First-principles data

[r²SCAN+rVV10] CsNi2As2 (cesium nickel arsenide) (C2/m, #12), (001) facet, ISPIN = 1: workfunction = 1.32 eV
[r²SCAN+rVV10] (201)-oriented intermetallic SrAuGa surface (P213, #198): workfunction = 3.40 eV
[r²SCAN] Sc5TiN6 (scandium titanium nitride) (C2/m, #12), (131) facet: workfunction = 2.55 eV
[r²SCAN] TiVAl2 (P4/mmm), (101) surface: workfunction = 4.15 eV
[r²SCAN] (11-2)-oriented Ni8GeSi7 surface (P-1, #2), ISPIN = 1: workfunction = 5.15 eV
[r²SCAN] Hf2CuGe2 (hafnium copper germanide) (C2/m, #12), (31-1) facet: workfunction = 4.31 eV
[r²SCAN+rVV10] Ta2NbS6 (P-31m), (0001) surface: workfunction = 5.30 eV
[r²SCAN] Nb10Ge7 (P-31m), (10-12) surface: workfunction = 3.86 eV
[r²SCAN] (21-30)-oriented intermetallic PrPt5 surface (P6/mmm, #191): workfunction = 4.17 eV
[r²SCAN] Ti2CrRh (P4/mmm), (201) surface: workfunction = 3.71 eV
[LDA] (10-10)-oriented chromium aluminum carbide MAX phase surface (P63/mmc, #194), ISPIN = 1: workfunction = 4.62 eV
[r²SCAN] (211)-oriented intermetallic TiRh surface (P4/mmm, #123): workfunction = 3.91 eV
[r²SCAN] MgV2O5 (magnesium vanadium oxide) (Cmcm, #63), (011) facet: workfunction = 5.14 eV
[r²SCAN] (011)-oriented intermetallic CrFe4 surface (Fmmm, #69): workfunction = 4.38 eV
[r²SCAN+rVV10] SnAs3 (tin arsenide) (R-3m, #166), (0001) facet: workfunction = 4.66 eV
[r²SCAN] (100)-oriented NiSbSe surface (P213, #198), ISPIN = 1: workfunction = 4.74 eV
[r²SCAN] (10-13)-oriented intermetallic TbNi2Al surface (P63/mmc, #194), ISPIN = 1: workfunction = 3.68 eV
[LDA] (221)-oriented AuCu3-type Pt3Nd surface: workfunction = 4.45 eV
[r²SCAN] Ti6In2O (C2/m), (401) surface: workfunction = 4.01 eV
[r²SCAN] (210)-oriented beta-Mn-type Ag2Pd3S surface: workfunction = 4.69 eV
[r²SCAN] Nb2B (niobium boride) (I4/mcm, #140), (103) facet: workfunction = 3.98 eV
[r²SCAN] (10-10)-oriented intermetallic Hf5NiSn3 surface (P63/mcm, #193), ISPIN = 1: workfunction = 4.33 eV
[r²SCAN] PdInSb (palladium indium antimonide) (F-43m, #216), (110) facet: workfunction = 4.51 eV
[r²SCAN+rVV10] AlTi2O5 (Cmcm), (023) surface: workfunction = 3.59 eV